Compound	Symmetry	Theory	Remark	Relative energy E_rel (reference: Cmcm structure) [meV atom⁻¹]
SnTe	P63/mmc	MACE-MPA-0 (machine-learned potential)	doubtful: it includes the strain energy of another functional's geometry	96.26
AuO2	Fm-3m	PBEsol	doubtful: it includes the strain energy of another functional's geometry	233.1
chlorargyrite (AgCl)	-	PBEsol	-	22.41
CdVO3	Cmmm	B3LYP	doubtful: it includes the strain energy of another functional's geometry	343.4
tetragonal perovskite SrHfO3	-	PBE	doubtful: it includes the strain energy of another functional's geometry	1.58
ilmenite (TiFeO3)	-	PBEsol	doubtful: it includes the strain energy of another functional's geometry	-131.5